Ru(0001), with a quarter layer of O in hcp hollows (2×2), surface Ru atom (bonded to 9 Ru, and to O of the adsorbate; 1.2 Å below the adsorbate-free surface's top heavy atom) beside intact adsorbed benzaldehyde, coverage 0.99 per nm²
functional: RPBE ΔSCF on r2SCAN+rVV10 geometries
remark: its lab check passed, but had no case like this; a bond of the surface opens
Ru 3d5/2 XPS peak position on a Fermi-referenced binding-energy scale calibrated with one measured line: 279.93 eV
Ru 3d5/2 relative binding energy (substrate line set to zero): -0.06 eV

bare RuAl(110) surface, surface Ru atom (bonded to H, 6 Al and 4 Ru, and to Si of the adsorbate; 0.1 Å above the adsorbate-free surface's top heavy atom; one of 2 alike) beside reacted SiH2Cl2 (split into ClSi (on Ru), 2 × H (on Ru) and Cl (on Al and Ru)), coverage 1.00 per nm²
functional: PBEsol ΔSCF on r2SCAN+rVV10 geometries
remark: its lab check passed, but had no case like this; its calibration, in a metal, may not carry over; other products may be lower
Ru 3d5/2 XPS peak position on a Fermi-referenced binding-energy scale calibrated with one measured line: 278.99 eV